DFT results

AuCu3-type UPb3(111) surface in Pm-3m, 10.9 Å thin film by DFT (r2SCAN) (remark: not the ground state; doubtful: the cells may be in different spin or electronic states, so their differences needn't come from the stated change) => electronic density of states near the Fermi level (within about 0.2 eV) 0.668 states/eV per atom, spin polarization around the Fermi energy 17.41 %
Pb7Se4Te3 in Immm, neutral Te self-interstitial, 28-atom supercell, referenced to the pure elements by r2SCAN+rVV10+SOC (remark: doubtful: it includes the strain energy of another functional's geometry) => formation energy 1.7 eV
MgMnIn4Se8 in R3m, S substituting for Se (next to 3 In and 1 Mg), 1 in 16 by hybrid DFT (HSE06) (remark: not the ground state) => net magnetic moment of the simulation cell (spin only) 9.999 μ_B, largest single-site spin moment (m_max) 4.583 μ_B
scheelite lutetium vanadate by HSEsol => calculated largest spacing between adjacent energy levels near the Fermi level 4.323 eV, calculated occupied-unoccupied gap 4.323 eV; vs expt.: LuVO4 (I41/amd): band gap = 3.8 eV (single crystal)
MoPt2Si2Ge(110) surface in Pmc21, 9.8 Å thin film by hybrid DFT (HSE06) => calculated band gap 0.0 eV
CrCdO6I in P312, neutral O vacancy, 27-atom cell by DFT (LDA) (remark: not the ground state) => calculated occupied-unoccupied gap 0.000 eV
AuAg2(100) surface in Immm, 8.5 Å thin film by hybrid DFT (HSE06) (remark: doubtful) => electronic density of states near the Fermi level (within about 0.2 eV) 0.236 states/eV per atom
HfZrBi in Pnma, Bi-site Mg, 1 of 8 replaced by optB88-vdW (remark: doubtful: it includes the strain energy of another functional's geometry) => ΔE_sub 1.5 eV